DFT results

Calculations on the zirconium molybdenum carbide Zr4Mo2C3 [P3m1] with PET-OMat-S (machine-learned potential) yield a mean atomic volume of 15 Å³ per atom.